{"formula": "BaPr2FeTe5", "sg": "I4/mcm", "xc": "PBE", "cell length a [Å]": 8.789, "cell length c [Å]": 15.16}